DFT results

Task: estimate the DFT (r2SCAN) result for tetragonal Ti$_{6}$MoPd (I4/mmm, #139).
Answer: bulk elastic modulus 132 GPa